r2SCAN meta-GGA gives a (11-20)-oriented NaCrSe₂ surface [R3m] (7.4 Å film) a net moment of 0.75 μB per atom.
r2SCAN meta-GGA predicts that the (110) surface of MnFe2B [I-4] (11.8 Å film) has a net moment of 1.96 μB per atom.
r2SCAN meta-GGA predicts that a (11-20)-oriented Mn₃Co₃Si₂ surface [R3m] (7.9 Å film) has a net moment of 1.75 μB per atom.
WC gives MnAgAl₂ [P4/mmm] a net moment of 0.56 μB per atom.
HISS gives Y₂Co₂Ga [P4/mbm] (remark: doubtful: it relaxed to a cell whose proportions differ from the given one's by over 8%) a net moment of 0.47 μB per atom.
GGA-PBEsol predicts that the (10-10) surface of Ti3IrCo2 [P-3m1] (3.7 Å film) has a net moment of 0.00 μB per atom.
r2SCAN meta-GGA gives TbHg [Pm-3m] a net moment of 3.12 μB per atom.
GGA-PBEsol gives Ni5Ge [C2/m] a net moment of 0.08 μB per atom.
optPBE-vdW gives a (11-20)-oriented RuCo₃ surface [P-6m2] (6.4 Å film) a net moment of 1.25 μB per atom.
HSE06 hybrid DFT gives a (11-20) surface slab of potassium hexafluoroiridate(V) (about 8 Å thick (on the ordered crystal's own axes), with Cl for the outermost F) a net moment of 0.25 μB per atom.
HISS predicts that the (100) surface of Fe4Co3Pd [I4/mmm] (9.6 Å film) has a net moment of 2.31 μB per atom.
HSE06 hybrid DFT predicts that GdCo₂B₂ [I4/mmm] has a net moment of 1.40 μB per atom. In experiments on it, the saturation moment per atom is 1.28 μB.
BEEF-vdW predicts that Co₂Al₅ [R-3m] has a net moment of 0.18 μB per atom.
r2SCAN meta-GGA predicts that Pd₄Mn₅PtNi₄ [Amm2] (remark: not the ground state) has a net moment of 1.78 μB per atom.
r2SCAN meta-GGA gives a (10-10)-oriented FeCo₃Pd₂ surface [P-3m1] (9.0 Å film) a net moment of 1.56 μB per atom.
r2SCAN meta-GGA gives a (110)-oriented VCrIrSi surface [F-43m] (8.2 Å film) (remark: doubtful) a net moment of 0.28 μB per atom.
GGA-PBEsol gives a (001) surface slab of Ni₄ZnO₅ (about 7 Å thick ({110} on the underlying cubic axes), with Co for the outermost Ni) a net moment of 0.76 μB per atom.
DFT-LDA gives a (111)-oriented MnIr₃ surface [Pm-3m] (8.7 Å film) a net moment of 0.54 μB per atom.
HISS predicts that CoPt₂ [P-62m] (remark: doubtful: the run may have ended in a false, metastable or unconverged electronic or spin state) has a net moment of 1.00 μB per atom.
GAM gives a (110)-oriented Fe₃Co₂Ni₃ surface [P4mm] (3.4 Å film) a net moment of 1.85 μB per atom.
HISS predicts that the (001) surface of HfVO4 [P21/c] (14.6 Å film) has a net moment of 0.17 μB per atom.
r2SCAN meta-GGA gives a (11-20)-oriented RhCo₂Ni surface [P3m1] (5.1 Å film) a net moment of 1.42 μB per atom.
HSE12s gives a (101)-oriented Ni₈P surface [I4/mmm] (9.4 Å film) (remark: doubtful: the cells may be in different spin or electronic states, so their differences needn't come from the stated change) a net moment of 0.79 μB per atom.
r2SCAN+rVV10 gives a (100)-oriented Ba₂CoB₂O₆ surface [C2/m] (8.3 Å film) (remark: not the ground state) a net moment of 0.27 μB per atom.